Relaxed structures from a DFT study of the gas-phase silylation Ti(CH3)2Cp2 + SiH4 → Ti(SiH3)(CH3)2Cp + CpH

They can include metastable forms and fragments. Learned potentials proposed many of the starting structures.

A free molecule (7 C, 14 H, 1 Si and 1 Ti atoms, singlet), relaxed in ωB97X-D3(BJ):
23
pbc="F F F"
Ti -0.152 -0.296 -0.166
C -0.503 -2.141 0.693
H -0.139 -2.862 -0.065
H 0.002 -2.347 1.649
H -1.589 -2.301 0.822
C -1.127 -0.315 -1.987
H -2.21 -0.48 -1.84
H -0.712 -1.203 -2.502
H -0.987 0.567 -2.631
C -0.214 2.049 0.033
H -0.083 2.652 -0.865
C 0.827 1.575 0.875
H 1.885 1.818 0.787
C 0.231 0.783 1.892
H 0.765 0.242 2.673
C -1.164 0.755 1.671
H -1.894 0.204 2.262
C -1.44 1.541 0.517
H -2.42 1.699 0.068
Si 2.312 -0.462 -0.857
H 3.23 -0.576 0.32
H 2.773 0.741 -1.619
H 2.608 -1.643 -1.729
